DFT results

r2SCAN run on configuration 456369 of the −2 charge state of the defect formed in silicon by removing 4 host atom(s) and introducing 1 boron atom(s) finished: E − E_initial = -1.82 eV